Within LDA on r2SCAN+rVV10 geometries, a w-Al0.67Sc0.33N(0001) capacitor (Mo(110) electrodes, shorted, V = 0) (8 cation planes thick, ordered alloy with zigzag chains of the rarer cation, bcc Mo strained to fit the film, single domain, with Ti in place of the metal of the electrode's first plane at its top interface, polarized away from the top interface) (remark: not checked against measurements) is found to have an out-of-plane electric field in the film (negative if it opposes the polarization) of 4.7 MV/cm.
Within RPBE on r2SCAN+rVV10 geometries, a w-AlN(0001) capacitor (Pt(111) electrodes, shorted, V = 0) (8 cation planes thick, fcc Pt strained to fit the film, abrupt single-domain model, with 1/3 N removed and 1/3 O added for each outermost cation at its top interface, polarized toward the top interface) (remark: not checked against measurements; an electrode reconstructed) is found to have an out-of-plane electric field in the film (negative if it opposes the polarization) of -4.2 MV/cm.
a shorted capacitor of wurtzite Zn0.67Mg0.33O (0001) between N-ended WN(0001) electrodes (8 cation planes thick, ordered alloy with zigzag chains of the rarer cation, NiAs-type WN strained to fit the film, abrupt single-domain model) was studied in LDA on r2SCAN+rVV10 geometries (remark: not checked against measurements; an electrode reconstructed; carriers spilled into the film in r2SCAN+rVV10, so barriers and fields reflect a pinned band edge, not the interface), where its out-of-plane electric field in the film (negative if it opposes the polarization) equals -3.1 MV/cm.
a shorted capacitor of tetragonal (P4mm) PbTiO3 (001) on SrO-ended SrRuO3(001) and under Pd(001) (17 cation planes thick, ending in TiO2, cubic perovskite SrRuO3 and fcc Pd strained to fit the film, abrupt single-domain model, polarized away from the top interface) was studied in RPBE on r2SCAN+rVV10 geometries (remark: not checked against measurements; carriers spilled into the film in r2SCAN+rVV10, so barriers and fields reflect a pinned band edge, not the interface), where its out-of-plane electric field in the film (negative if it opposes the polarization) equals -3.6 MV/cm.
a shorted capacitor of polar (Pca21) HfO2 (111) between Ru(0001) electrodes (6 cation planes thick, hcp Ru strained to fit the film, abrupt single-domain model, polarization counted from cubic fluorite, with 1/2 O removed and 1/2 N added for each outermost cation at its top interface, polarized away from the top interface) was studied in r2SCAN+rVV10 (remark: not checked against measurements), where its out-of-plane electric field in the film (negative if it opposes the polarization) equals 2.2 MV/cm.
a shorted capacitor of polar (Pca21) Hf0.5Zr0.5O2 (001) between O-ended IrO2(100) electrodes (10 cation planes thick, ordered alloy, rutile IrO2 strained to fit the film, abrupt single-domain model, polarization counted from cubic fluorite) was studied in TASK on r2SCAN+rVV10 geometries (remark: not checked against measurements; the film became distorted at an interface), where its out-of-plane electric field in the film (negative if it opposes the polarization) equals -9.7 MV/cm.
a wurtzite-phase Al0.67Sc0.33N (0001) layer between two grounded Ti-terminated TiN (111) contacts (8 cation planes thick, ordered alloy with zigzag chains of the rarer cation, rock-salt TiN strained to fit the film, abrupt single-domain model, with 1/3 H added for each outermost cation at its top interface, polarized toward the top interface) was studied in PBEsol on r2SCAN+rVV10 geometries (remark: not checked against measurements; the electrode is strained by up to 5.6%), where its out-of-plane electric field in the film (negative if it opposes the polarization) equals 4.0 MV/cm.
a short-circuited Rh(111)/Hf0.5Zr0.5O2(111)/Rh(111) capacitor with the film in the ferroelectric Pca2_1 phase (6 cation planes thick, ordered alloy, fcc Rh strained to fit the film, abrupt single-domain model, polarization counted from cubic fluorite, with 1/2 O added and 1/2 H added for each outermost cation at its top interface, polarized away from the top interface) was studied in TASK on r2SCAN+rVV10 geometries (remark: not checked against measurements), where its out-of-plane electric field in the film (negative if it opposes the polarization) equals -0.5 MV/cm.
Within LDA on r2SCAN+rVV10 geometries, a w-Al0.67Sc0.33N(0001) capacitor (Pt(111) electrodes, shorted, V = 0) (8 cation planes thick, ordered alloy with zigzag chains of the rarer cation, fcc Pt strained to fit the film, single domain, with 1/3 F added for each outermost cation at its top interface, polarized toward the top interface) (remark: not checked against measurements) is found to have an out-of-plane electric field in the film (negative if it opposes the polarization) of -4.2 MV/cm.
Within PBEsol on r2SCAN+rVV10 geometries, an orthorhombic (Pca2_1) Hf0.5Zr0.5O2(001) ferroelectric capacitor with Ti-terminated TiN(111) electrodes at zero bias (abrupt-interface monodomain model, ordered alloy 8 cation planes thick, TiN (rock salt) epitaxially strained to the film, P vs. cubic fluorite, added O coverage of 1/2 per outermost cation at the upper interface, P toward the upper interface) (remark: not checked against measurements) is found to have an out-of-plane electric field in the film (negative if it opposes the polarization) of -1.6 MV/cm.
t-PbZr0.5Ti0.5O3(001) (space group P4mm) between TiC(001) electrodes in short circuit (16 cation planes thick, ending in (Zr,Ti)O2 below and PbO above, ordered alloy, rock-salt TiC strained to fit the film, abrupt single-domain model, polarized toward the top interface) was studied in RPBE on r2SCAN+rVV10 geometries (remark: not checked against measurements; the electrode is strained by up to 7.7%; carriers spilled into the film in r2SCAN+rVV10, so barriers and fields reflect a pinned band edge, not the interface), where its out-of-plane electric field in the film (negative if it opposes the polarization) equals -3.3 MV/cm.
Within LDA on r2SCAN+rVV10 geometries, an orthorhombic (Pca2_1) Hf0.5Zr0.5O2(001) ferroelectric capacitor with Ta-terminated TaN(111) electrodes at zero bias (8 cation planes thick, ordered alloy, rock-salt TaN strained to fit the film, abrupt single-domain model, polarization counted from cubic fluorite, with 1/2 O removed and 1/2 F added for each outermost cation at its top interface, polarized toward the top interface) (remark: not checked against measurements; an electrode reconstructed) is found to have an out-of-plane electric field in the film (negative if it opposes the polarization) of 3.6 MV/cm.